Calculated properties

3C-GaP, Ti atom occupying a Ga lattice site, charge -1, spin 1, about Td symmetry, nucleus: P with 3 Ga at 2.33 Å and 1 Ti at 2.45 Å, 2.45 Å from the atom with the most spin, mean of 4 alike / HSE06 hybrid DFT (remark: the isotropic part lacks core polarization) / ³¹P principal hyperfine coupling constant (smallest in magnitude) -47.8 MHz / middle principal phosphorus-31 HFC value by magnitude -47.8 MHz / largest-magnitude principal value of the ³¹P hyperfine tensor -50.2 MHz
cubic InP in F-43m, N-vacancy pair (N_P–V_P), charge 0, spin 1/2, about C1 symmetry, nucleus: P with 4 In at 2.54 to 2.63 Å, 6.3 Å from the atom with the most spin / HSE06 hybrid DFT (remark: this charge is never the stable one; the isotropic part lacks core polarization) / ³¹P principal hyperfine coupling constant (smallest in magnitude) 57.0 MHz / middle principal phosphorus-31 HFC value by magnitude 57.7 MHz / largest-magnitude principal value of the ³¹P hyperfine tensor 65.0 MHz